DFT results

formula  space group  theory  result
HfZr3Pt2  P4mm  optB88-vdW  mean density of states in a window of roughly ±0.2 eV centred on E_F 0.557 states/eV per atom
Heusler HfPd2Sn  -  DFT-PBEsol  mean density of states in a window of roughly ±0.2 eV centred on E_F 0.404 states/eV per atom; Fermi-surface average of v_F 5.191 10⁵ m/s; elastic stiffness constant C11 164.2 GPa; elastic stiffness constant C12 170.8 GPa; elastic stiffness constant C44 72.05 GPa
Ti2Rh2Co3Ni  Fmmm, #69  HISS  mean density of states in a window of roughly ±0.2 eV centred on E_F 0.253 states/eV per atom
PdNi2Sn4  R-3m, #166  DFT-PBEsol  mean density of states in a window of roughly ±0.2 eV centred on E_F 0.345 states/eV per atom; VRH shear modulus G 49.18 GPa; Hill-averaged Young's modulus 128.9 GPa; elastic stiffness constant C11 167.6 GPa; elastic stiffness constant C12 94.41 GPa; elastic stiffness constant C13 75.43 GPa